Calculated properties

compound	space group	case	method	result	expt.
La₃Pt₂Sn₃	P6̄, hexagonal	-	r2SCAN	maximum local magnetic moment 0.07 Bohr magnetons; magnetic polarization J 0.00 T; modulus of the electron spin polarization P(EF) 0.0 %; lowest energy among non-FM spin configurations, referenced to FM -11 meV per magnetic atom	-
Li₂SiO₃	C2/m, monoclinic	-	r2SCAN	calculated density 3.33 g/cm³; E_coh 5.38 eV per atom	Li2SiO3 (Cmc21): density 2.52 g/cm³
ScNi₃BeGa	R3m, rhombohedral	-	r2SCAN	volume per atom 12.1 A^3/atom	-
LuCo₂P₂	I4/mmm, tetragonal	-	r2SCAN	maximum local magnetic moment 0.80 Bohr magnetons; magnetic polarization J 0.00 T; modulus of the electron spin polarization P(EF) 0.0 %; lowest energy among non-FM spin configurations, referenced to FM -3 meV per magnetic atom	-
β′-MoO₃	P2₁/c, monoclinic	-	r2SCAN+U	net magnetization 0.00 μB per atom	-
MnSe	Pnma, orthorhombic	-	PBE	net magnetization 0.50 μB per atom	-
KBaMnIO₆	F4̄3m, cubic	-	r2SCAN+U	net magnetization 0.00 μB per atom	-
LiURuO₆	P3̄1c, trigonal	-	r2SCAN	volume per atom 11.4 A^3/atom	-
DyPt₂Sb	Pnma, orthorhombic	-	PBE	calculated density 13.43 g/cm³; DOS at EF 0.23 per eV per atom	-
KNa2VO4	Ama2	-	r2SCAN	volume per atom 15.2 A^3/atom	-
Co2SiO4	Fd-3m	double counting: fixed, kelvin: 600	PBEsol+DMFT at 600 K with a fixed double counting	relative DMFT spectral weight of the magnetic ions at the poorer gap edge (taken as 0 for no gap or a gap set by a wide band) 63 %	-
KC₉	R3̄m, rhombohedral	-	r2SCAN	E_form -0.04 eV per atom	-
K2Mn3SnAs4	Cm	-	HSE06	calculated Eg^dir 0.73 eV	-
Ag₃AsCl₆	C2/m, monoclinic	-	r2SCAN	E_form -0.70 eV per atom	-
ScVFe4Si4	Pmc21	-	r2SCAN	calculated density 5.69 g/cm³; formation energy with respect to competing phases 30 meV per atom; E_coh 5.04 eV per atom; DOS at EF 0.33 per eV per atom	-
HfCo₂B₂	Fddd, orthorhombic	-	r2SCAN	volume per atom 10.8 A^3/atom	-
Lu₂Al₂C₃	R3̄m, rhombohedral	-	r2SCAN+D3	volume per atom 12.9 A^3/atom	-
ordered Sr₀.₅Ca₀.₅F₂	P4/mmm, tetragonal	compare: mixture	LDA	volume in the local-density approximation 13.85 A^3/atom; LDA-calculated formation enthalpy ΔHf at 0 K -4.193 eV per atom	-
La5Ni2Al3	Cmcm	-	r2SCAN	E_form -0.42 eV per atom	-
Zr₃Ta₅V₁₆	P3m1, trigonal	-	r2SCAN	volume per atom 15.5 A^3/atom	-
Lu₂CTe	R3̄m, rhombohedral	-	r2SCAN	volume per atom 20.6 A^3/atom	-
FeCo₂Pd	I4̄, tetragonal	-	r2SCAN	maximum local magnetic moment 3.10 Bohr magnetons; magnetic polarization J 1.67 T; modulus of the electron spin polarization P(EF) 64 %; lowest energy among non-FM spin configurations, referenced to FM 125.4 meV per magnetic atom	-
Mn₂Ni₅Pd	I4/mmm, tetragonal	-	r2SCAN+rVV10	calculated density 9.02 g/cm³; formation energy with respect to competing phases 48 meV per atom; E_coh 4.68 eV per atom; DOS at EF 0.45 per eV per atom	-
RbEuP₂O₇	R3m, rhombohedral	-	the free ion's multiplets	theoretical free-ion effective moment per f ion at room temperature 3.1 Bohr magnetons	-